DFT results

With r²SCAN, we obtain for ordered ZnIn0.5Ga2.5 (space group Immm) a Zn–Ga nearest-neighbor distance of 2.53 Å and a Zn–In nearest-neighbor distance of 3.04 Å. With r²SCAN, we obtain for YSc4Mg15 (space group P4/mmm) a Sc–Mg nearest-neighbor distance of 3.16 Å, a nearest-neighbour Mg–Mg distance of 3.17 Å and an Y–Mg nearest-neighbor distance of 3.24 Å. Calculations on CaAuF6 (space group P-1) with r²SCAN yield an Au–F nearest-neighbor distance of 1.93 Å and a Ca–F nearest-neighbor distance of 2.28 Å. With r²SCAN, we obtain for NaBiSn2S4 (space group Fmm2) a Bi–S nearest-neighbor distance of 2.64 Å, a Sn–S nearest-neighbor distance of 2.74 Å and a Na–S nearest-neighbor distance of 2.91 Å. With r²SCAN+rVV10, we obtain for CHN5O3 (space group Cc) a H–O nearest-neighbor distance of 1.02 Å, a N–O nearest-neighbor distance of 1.22 Å, a nearest-neighbour N–N distance of 1.31 Å and a C–N nearest-neighbor distance of 1.32 Å. With r²SCAN, we obtain for LaYPtAg (space group F-43m) a La–Ag nearest-neighbor distance of 3.15 Å, a La–Pt nearest-neighbor distance of 3.15 Å and an Y–Pt nearest-neighbor distance of 3.15 Å. With r²SCAN, we obtain for CsEuP4O12 (space group P2_1/c) a P–O nearest-neighbor distance of 1.48 Å, a Eu–O nearest-neighbor distance of 2.35 Å and a Cs–O nearest-neighbor distance of 3.09 Å. Calculations on Tl2NpW3O12 (space group R-3m) with r²SCAN yield a W–O nearest-neighbor distance of 1.90 Å, a Np–O nearest-neighbor distance of 2.23 Å and a Tl–O nearest-neighbor distance of 2.77 Å. Calculations on Ba2AgAtO6 (space group R-3) with r²SCAN yield an At–O nearest-neighbor distance of 2.04 Å, an Ag–O nearest-neighbor distance of 2.27 Å and a Ba–O nearest-neighbor distance of 2.80 Å. With r²SCAN, we obtain for ordered Hf0.5Ti1.5Mn (space group P4/mmm) a Ti–Mn nearest-neighbor distance of 2.66 Å and a Hf–Ti nearest-neighbor distance of 3.00 Å. With r²SCAN, we obtain for CuCdSnO4 (space group Imma) a Cu–O nearest-neighbor distance of 2.00 Å, a Sn–O nearest-neighbor distance of 2.07 Å and a Cd–O nearest-neighbor distance of 2.16 Å. Calculations on Li2CaNpTe4 (space group P2/m) with r²SCAN+rVV10 yield a Li–Te nearest-neighbor distance of 2.98 Å, a Np–Te nearest-neighbor distance of 3.02 Å and a Ca–Te nearest-neighbor distance of 3.13 Å.